DFT results

| compound | space group | functional | remark | net magnetic moment μ [μB/atom] |
|---|---|---|---|---|
| GaNb4S8 | F-43m | r²SCANh | - | 0.00 |
| GdScS3 | Pnma | revPBE+D3 | in its own antiferromagnetic order | 0.00 |